MoFe in No. 67 (under uniaxial strain of +2% in the [100] direction, other dimensions fixed) was studied in LDA, where its average DOS within approximately ±0.2 eV of the Fermi level equals 0.786 states/eV per atom, its spin polarization P close to the Fermi level equals -3.87 % and its highest spin moment of any atom equals 2.191 μ_B.
Within PBE, SnCd2Se3 in I4/mmm (+2.4% biaxial strain in the (100) plane, other dimensions held) is found to have an average DOS within approximately ±0.2 eV of the Fermi level of 0.189 states/eV per atom and a mean in-plane stress (negative in compression) of 2.703 GPa.
Within vdW-DF, Re$_{2}$Ag in No. 65 is found to have an average DOS within approximately ±0.2 eV of the Fermi level of 0.886 states/eV per atom.
Ag$_{3}$Zn in No. 166 was studied in LDA, where its average DOS within approximately ±0.2 eV of the Fermi level equals 0.251 states/eV per atom and its Fermi velocity averaged over the Fermi surface equals 12.00 10⁵ m/s.